Simulation summary

* H₂O* + O* → 2 OH* on the Rh(100) surface: harmonic transition-state theory on optB88-vdW//rev-vdW-DF2 (remark: the same calculation in rev-vdW-DF2 missed its lab check on barriers; a lower minimum than the products' lies just after the saddle; the saddle is mainly another motion than the bond's breaking) log10 kb (s⁻¹ per site, unit coverages) at 300 °C 10.0
* fivefold site of ScF₃(100), ligand transfer F* + SiBr4 → Br* + SiFBr3, which hands Br to a top Sc atom (originally bonded to 5 F), surface area of 1.62 nm² per cell: RPBE//r²SCAN+rVV10 (remark: not checked against measurements) initial-state adsorption energy E_ads (negative values indicate binding) 0.85 eV, energy of the separated products relative to the separated reactants -0.17 eV, reaction energy with products still adsorbed, relative to the separated reactants 0.44 eV, product desorption energy -0.61 eV
* α-cristobalite SiO₂(101) slab terminated by 4.9 single Si–OH groups per nm² of surface, etch step (*O)2HfF2 + HF(g) → (*O)HfF3 + *OH (HF breaking the Hf-O back bond; once the site has reacted with 1 HF; Hf in place of the reacting Si atom; the site also has a dative bond to *OH), simulation cell of 1.63 nm²: HSE06-D3(BJ)//r²SCAN+rVV10 (remark: not checked against measurements; the path runs on past a lower adduct) ΔE (separated reactants → product) -0.44 eV
* LiNbO3-type lithium metatantalate, Fe interstitial defect (Feᵢ): r²SCAN with HSE06 band edges (remark: a lower state may be missing; less sure for a partly filled d or f shell; a charge may not be stable; the host's gap is unsure) (2-/0) level relative to the valence band maximum 5.20 eV, (2-/0) level's depth below the conduction band minimum 0.24 eV
* BN [F-43m], Mg on B's site, net spin 2 μB at charge +1 and 1 μB at charge 0: hybrid DFT (HSE06) (0/1+) level relative to the valence band maximum 0.07 eV, (0/1+) level's depth below the conduction band minimum 5.71 eV
* ZnTe:Sb (F-43m, N_Sb = 5.6×10²⁰ cm⁻³, 3.12% of Te sites), neutral dopant repeated periodically, cell clamped at the dopant-free r2SCAN+rVV10 lattice, SO coupling ignored: LAK on r²SCAN geometries (remark: not checked against measurements) root-mean-square matrix element for hole scattering by dopants, multiplied by the cell volume, at wavevector transfer 0.52 Å⁻¹ and 0.21 eV from the band edge 130 eV Å³
* m-zirconium(IV) oxide, pair made of Ge replacing Zr and Sc replacing Zr (Ge_Zr–Sc_Zr), defect charge of -1: DFT (r2SCAN) (remark: such values missed their lab check) initial-state O 1s core-level binding-energy shift relative to the perfect crystal (single atom 3.0 Å from the defect center, lower value of the 2 inequivalent sites at that distance) -0.35 eV, O 1s BE(defective) − BE(pristine), initial state only, single atom, higher-valued of 2 kinds of site at 3.0 Å from the defect centre 0.09 eV, initial-state O 1s core-level binding energy shift relative to the pristine crystal for an atom 3.3 Å from the defect center -0.81 eV, initial-state O 1s core-level binding energy shift relative to the pristine crystal for an atom 3.7 Å from the defect center 0.00 eV, initial-state O 1s core-level binding energy shift relative to the pristine crystal for an atom 3.8 Å from the defect center 0.08 eV, initial-state O 1s core-level binding energy shift relative to the pristine crystal for an atom 3.9 Å from the defect center -0.37 eV
* Al₂O₃ on (001)-oriented Ge, O atom (bonded to 3 Al at 1.70 to 1.87 Å; 2.5 Å from the defect's centre; 3.1 Å into the amorphous Al2O3 from the interface) at an O vacancy (charge 0; 3.5 Å into the amorphous Al2O3 from the interface) in a stack: HSE06 ΔSCF (remark: atoms' shifts narrowly missed their lab check; one small model of the interface) O 1s core-level shift (CLS) referenced to the same atom in the defect-free cell 0.40 eV